First-principles data

| Compound | System | Functional | Remark | Result |
|---|---|---|---|---|
| neutral S atom interacting with a neutral Sn atom in vacuum | zero of energy at infinitely separated atoms, lowest electronic state obtained | scalar-relativistic PBE0 | not checked against measurements | interaction energy (0.6 Å apart) 864.3 eV; interaction energy (0.7 Å apart) 518.9 eV; interaction energy (0.8 Å apart) 312.1 eV; interaction energy (0.9 Å apart) 193.8 eV; interaction energy (1 Å apart) 124.6 eV; interaction energy (1.1 Å apart) 81.99 eV |
| neutral Ta atom interacting with a neutral Au atom in vacuum | zero of energy at infinitely separated atoms, lowest electronic state obtained | scalar-relativistic PBE0 | not checked against measurements | interaction energy (0.45 Å apart) 7601.6 eV; interaction energy (0.5 Å apart) 5340.4 eV; interaction energy (0.6 Å apart) 2705.9 eV; interaction energy (0.7 Å apart) 1484.1 eV; interaction energy (0.8 Å apart) 850.1 eV; interaction energy (0.9 Å apart) 502.0 eV |
| an isolated pair of neutral Y and Pb atoms | lowest electronic state found, relative to the separate atoms | scalar-relativistic LDA | not checked against measurements; lacks spin-orbit coupling, which matters here | interaction energy (1.1 Å apart) 185.1 eV; interaction energy (1.2 Å apart) 123.5 eV; interaction energy (1.3 Å apart) 83.46 eV; interaction energy (1.4 Å apart) 56.75 eV; interaction energy (1.5 Å apart) 38.21 eV; interaction energy (1.6 Å apart) 25.43 eV |
| neutral Cu atom interacting with a neutral Pt atom in vacuum | zero of energy at infinitely separated atoms, lowest electronic state obtained | scalar-relativistic ωB97M-V | not checked against measurements | interaction energy (0.35 Å apart) 7919.8 eV; interaction energy (0.4 Å apart) 5374.3 eV; interaction energy (0.45 Å apart) 3778.0 eV; interaction energy (0.5 Å apart) 2718.4 eV; interaction energy (0.6 Å apart) 1433.6 eV; interaction energy (0.7 Å apart) 779.6 eV |
| neutral Sc atom interacting with a neutral Cr atom in vacuum | zero of energy at infinitely separated atoms, lowest electronic state obtained | scalar-relativistic MP2 | not checked against measurements; less sure, as one determinant describes the pair poorly | interaction energy (1.6 Å apart) 0.879 eV |
| an isolated pair of neutral Y and Zr atoms | lowest electronic state found, relative to the separate atoms | scalar-relativistic MP2 | not checked against measurements | interaction energy (1.8 Å apart) 3.367 eV; interaction energy (2 Å apart) -0.515 eV; interaction energy (2.2 Å apart) -1.547 eV; interaction energy (2.4 Å apart) -0.984 eV |
| neutral C atom interacting with a neutral Te atom in vacuum | zero of energy at infinitely separated atoms, lowest electronic state obtained | scalar-relativistic Hartree-Fock | not checked against measurements | interaction energy (1 Å apart) 63.95 eV; interaction energy (1.1 Å apart) 41.09 eV; interaction energy (1.2 Å apart) 25.06 eV; interaction energy (1.3 Å apart) 14.36 eV; interaction energy (1.4 Å apart) 7.440 eV; interaction energy (1.5 Å apart) 3.133 eV |
| neutral Be atom interacting with a neutral In atom in vacuum | zero of energy at infinitely separated atoms, lowest electronic state obtained | scalar-relativistic ωB97M-V | not checked against measurements | interaction energy (0.9 Å apart) 62.68 eV; interaction energy (1 Å apart) 41.12 eV; interaction energy (1.1 Å apart) 27.83 eV; interaction energy (1.2 Å apart) 19.25 eV; interaction energy (1.3 Å apart) 13.48 eV; interaction energy (1.4 Å apart) 9.484 eV |
| an isolated pair of neutral Br and Xe atoms | lowest electronic state found, relative to the separate atoms | scalar-relativistic Hartree-Fock | not checked against measurements | interaction energy (1.3 Å apart) 82.65 eV; interaction energy (1.4 Å apart) 58.17 eV; interaction energy (1.5 Å apart) 41.15 eV; interaction energy (1.6 Å apart) 29.41 eV; interaction energy (1.8 Å apart) 15.59 eV; interaction energy (2 Å apart) 8.311 eV |
| neutral F atom interacting with a neutral W atom in vacuum | zero of energy at infinitely separated atoms, lowest electronic state obtained | scalar-relativistic r2SCAN | not checked against measurements; lacks spin-orbit coupling, which matters here | interaction energy (1.4 Å apart) 1.873 eV; interaction energy (1.5 Å apart) -1.531 eV; interaction energy (1.6 Å apart) -3.550 eV |
| neutral Be atom interacting with a neutral Tl atom in vacuum | zero of energy at infinitely separated atoms, lowest electronic state obtained | scalar-relativistic r2SCAN | not checked against measurements | interaction energy (0.15 Å apart) 9334.9 eV; interaction energy (0.2 Å apart) 5186.9 eV; interaction energy (0.25 Å apart) 3212.4 eV; interaction energy (0.3 Å apart) 2125.4 eV; interaction energy (0.35 Å apart) 1455.1 eV; interaction energy (0.4 Å apart) 1023.3 eV |
| an isolated pair of neutral Ca and Sb atoms | lowest electronic state found, relative to the separate atoms | scalar-relativistic Hartree-Fock | not checked against measurements | interaction energy (2 Å apart) 6.327 eV; interaction energy (2.2 Å apart) 3.570 eV; interaction energy (2.4 Å apart) 1.764 eV; interaction energy (2.6 Å apart) 0.514 eV |
| an isolated pair of neutral Al and Ir atoms | lowest electronic state found, relative to the separate atoms | scalar-relativistic CCSD(T) | not checked against measurements; lacks spin-orbit coupling, which matters here | interaction energy (0.9 Å apart) 181.6 eV; interaction energy (1 Å apart) 113.7 eV; interaction energy (1.1 Å apart) 71.39 eV; interaction energy (1.2 Å apart) 44.43 eV; interaction energy (1.3 Å apart) 27.30 eV; interaction energy (1.4 Å apart) 16.24 eV |
| an isolated pair of neutral N and Os atoms | lowest electronic state found, relative to the separate atoms | scalar-relativistic ωB97M-V | not checked against measurements; lacks spin-orbit coupling, which matters here | interaction energy (1.4 Å apart) -3.183 eV; interaction energy (1.5 Å apart) -4.811 eV |
| neutral In atom interacting with a neutral Pb atom in vacuum | zero of energy at infinitely separated atoms, lowest electronic state obtained | scalar-relativistic r2SCAN | not checked against measurements; lacks spin-orbit coupling, which matters here | interaction energy (2 Å apart) 3.691 eV; interaction energy (2.2 Å apart) 0.551 eV; interaction energy (2.4 Å apart) -1.117 eV; interaction energy (2.6 Å apart) -1.837 eV |
| neutral C atom interacting with a neutral Co atom in vacuum | zero of energy at infinitely separated atoms, lowest electronic state obtained | scalar-relativistic CCSD(T) | not checked against measurements | interaction energy (0.35 Å apart) 918.4 eV; interaction energy (0.4 Å apart) 657.3 eV; interaction energy (0.45 Å apart) 476.6 eV; interaction energy (0.5 Å apart) 345.6 eV; interaction energy (0.6 Å apart) 178.9 eV; interaction energy (0.7 Å apart) 92.08 eV |
| neutral Kr atom interacting with a neutral W atom in vacuum | zero of energy at infinitely separated atoms, lowest electronic state obtained | scalar-relativistic Hartree-Fock | not checked against measurements; lacks spin-orbit coupling, which matters here | interaction energy (1.1 Å apart) 151.3 eV; interaction energy (1.2 Å apart) 101.4 eV; interaction energy (1.3 Å apart) 68.91 eV; interaction energy (1.4 Å apart) 47.18 eV; interaction energy (1.5 Å apart) 32.68 eV; interaction energy (1.6 Å apart) 22.85 eV |
| neutral W atom interacting with a neutral Pb atom in vacuum | zero of energy at infinitely separated atoms, lowest electronic state obtained | scalar-relativistic r2SCAN | not checked against measurements; lacks spin-orbit coupling, which matters here | interaction energy (2 Å apart) 3.359 eV; interaction energy (2.2 Å apart) 0.136 eV; interaction energy (2.4 Å apart) -1.391 eV; interaction energy (2.6 Å apart) -1.900 eV |
| an isolated pair of neutral Mg and Al atoms | lowest electronic state found, relative to the separate atoms | scalar-relativistic LDA | not checked against measurements | interaction energy (0.8 Å apart) 98.86 eV; interaction energy (0.9 Å apart) 62.74 eV; interaction energy (1 Å apart) 41.90 eV; interaction energy (1.1 Å apart) 29.32 eV; interaction energy (1.2 Å apart) 21.30 eV; interaction energy (1.3 Å apart) 15.84 eV |
| neutral H atom interacting with a neutral Y atom in vacuum | zero of energy at infinitely separated atoms, lowest electronic state obtained | scalar-relativistic MP2 | not checked against measurements | interaction energy (0.25 Å apart) 516.2 eV; interaction energy (0.3 Å apart) 355.8 eV; interaction energy (0.35 Å apart) 257.9 eV; interaction energy (0.4 Å apart) 192.3 eV; interaction energy (0.45 Å apart) 145.2 eV; interaction energy (0.5 Å apart) 110.5 eV |
| neutral B atom interacting with a neutral Na atom in vacuum | zero of energy at infinitely separated atoms, lowest electronic state obtained | scalar-relativistic Hartree-Fock | not checked against measurements | interaction energy (0.6 Å apart) 102.6 eV; interaction energy (0.7 Å apart) 61.35 eV; interaction energy (0.8 Å apart) 38.53 eV; interaction energy (0.9 Å apart) 25.57 eV; interaction energy (1 Å apart) 17.87 eV; interaction energy (1.1 Å apart) 13.01 eV |
| isolated Ru⁰–Ru⁰ atom pair | zero of energy at infinitely separated atoms, lowest electronic state obtained | scalar-relativistic CCSD(T) | not checked against measurements; less sure, as one determinant describes the pair poorly | interaction energy (0.45 Å apart) 3812.2 eV; interaction energy (1.3 Å apart) 36.01 eV; interaction energy (1.4 Å apart) 18.98 eV |
| neutral Mg atom interacting with a neutral Pd atom in vacuum | zero of energy at infinitely separated atoms, lowest electronic state obtained | scalar-relativistic ωB97M-V | not checked against measurements | interaction energy (1.1 Å apart) 59.78 eV; interaction energy (1.2 Å apart) 37.50 eV; interaction energy (1.3 Å apart) 23.42 eV; interaction energy (1.4 Å apart) 14.52 eV; interaction energy (1.5 Å apart) 8.832 eV; interaction energy (1.6 Å apart) 5.154 eV |
| neutral Al atom interacting with a neutral Ba atom in vacuum | zero of energy at infinitely separated atoms, lowest electronic state obtained | scalar-relativistic CCSD(T) | not checked against measurements | interaction energy (1.4 Å apart) 36.72 eV; interaction energy (1.5 Å apart) 25.89 eV; interaction energy (1.6 Å apart) 18.26 eV; interaction energy (1.8 Å apart) 9.202 eV; interaction energy (2 Å apart) 4.699 eV; interaction energy (2.2 Å apart) 2.392 eV |